Computed values

- β-Si3N4(0001) with 6.0 Cl and 6.0 NH per nm², etch step (*N)SiCl3 + HF(g) → *NH + SiCl3F(g) (HF breaking the last Si-N back bond; once the site has reacted with 2 HCl), 1.50 nm² cell: r²SCAN+rVV10 (remark: includes the strain of a crowded layer) length of the new N-H bond in the product 1.01 Å